Computed values

Compound & Space group & System & Method & Remark & Result & expt. \\
\hline
Mg2SiGeO6 & C2/m & - & LDA & - & electron effective mass 0.37 m_e & - \\
zinc blende gallium(III) nitride & - & - & DD-r2SCANH & - & computed smallest direct gap 3.330 eV & band gap 3.3 eV (zincblende, 0 K, direct) \\
SrPt2Hg3 & P6/mmm & on the lattice of SrPt2Zn3 & SevenNet-l3i5 (machine-learned potential) & - & lowest optical phonon at the zone centre (negative if imaginary) -28.95 cm⁻¹ & - \\
HgBe3S3Se & R3m & under uniaxial strain of +2% in the [11-20] direction & DD-r2SCANH & - & computed band gap 2.67 eV & - \\
La2Ag2O5 & C2/m & -1.5% biaxial strain in the (100) plane & HSE06 & - & computed band gap 0.00 eV & - \\
Ba2MgInZn2Ga4 & C222 & - & TASK & - & computed band gap 0.00 eV & - \\
ordered Sn0.25Ge0.75 & R-3m & under uniaxial strain of +1% in the [11-20] direction & SevenNet-l3i5 (machine-learned potential) & without LO-TO splitting & highest zone-center phonon 221 cm-1 & - \\
Y3LuO & Pm-3m & - & PBEsol & - & computed band gap 0.00 eV & - \\
BaCaAg2P2 & P-3m1 & - & PBEsol & without LO-TO splitting & highest zone-center phonon 251 cm-1 & - \\
Na2YBiO4 & P2/m & at p = 2.5 GPa & HSE12 & - & computed band gap 3.47 eV & - \\
InAlPAs & P3m1 & at p = 3 GPa & LDA & - & computed smallest direct gap 1.225 eV & - \\
Mg2Zn2S3Se & P3m1 & under uniaxial strain of +2% in the [11-20] direction, other dimensions fixed & PBEsol & - & energy relative to the unstrained cell 2.523 meV/atom; uniaxial stress, positive in tension 1.838 GPa & - \\